Formula & Symmetry & Theory & Electrons per atom (filled shells, Zr 4d) & Band centre from the Fermi level (filled shells, Zr 4d) [eV] & Electrons per atom (filled shells, Ge 4s) & Band centre from the Fermi level (filled shells, Ge 4s) [eV] & Electrons per atom (filled shells, Ge 4p) & Band centre from the Fermi level (filled shells, Ge 4p) [eV] \\
\hline
orthorhombic Zr$_5$Ge$_2$Bi$_2$ & No. 64 & r²SCAN & 3.2 & -2.08 & 1.3 & -9.28 & 3.0 & -3.25 \\